First-principles data

| crystal | space group | case | functional | remark | workfunction [eV] |
|---|---|---|---|---|---|
| H6MnNaRb2 | P-3m1 | (11-20) surface plane, 5.9 Å slab | TASK | doubtful | 1.10 |